SCAN gives Al₃In₂PdY₃ (P-62m) an energy of formation of -0.81 eV per atom.
r2SCAN predicts that AuIrHf₄ (P4/mmm) (under uniaxial strain of +3% in the [001] direction, other dimensions fixed) has a lowest optical phonon at the zone centre (negative if imaginary) of 59.78 cm⁻¹.